SrIn2Sn (space group P4/mmm) by r2SCAN meta-GGA => formation energy -0.40 eV/atom
PbInAlSe3 (space group P3m1) by optB86b-vdW => formation energy -0.55 eV/atom
Th3P4 (space group I-43d) by r2SCAN+rVV10 => formation energy -1.64 eV/atom; vs measured: formation enthalpy -273 kcal/mol (single crystal, 298 K)
Cs2Hg3Ge2S8 (space group P-1) by r2SCAN+rVV10 => formation energy -0.67 eV/atom
Mg3SbCl3 (space group Pm-3m) by r2SCAN+rVV10 => formation energy -1.48 eV/atom
Lu2ScSe4 (space group Cmmm) by r2SCAN+rVV10 => formation energy -2.03 eV/atom
Sr2CaC3S (space group P21), no spin by r2SCAN meta-GGA => formation energy -0.81 eV/atom
KIrAs (space group P4/nmm) by r2SCAN+rVV10 => formation energy -0.43 eV/atom
BaInSn3 (space group I4mm) by r2SCAN meta-GGA => formation energy -0.40 eV/atom
InBr (space group Cmcm) by r2SCAN+rVV10 => formation energy -0.67 eV/atom; vs measured: formation enthalpy -41.9 kcal/mol (298 K)
BaY2Si2O7F2 (space group P-1) by r2SCAN+rVV10 => formation energy -3.72 eV/atom
Pr4O5Se (space group Cm) by r2SCAN meta-GGA => formation energy -3.30 eV/atom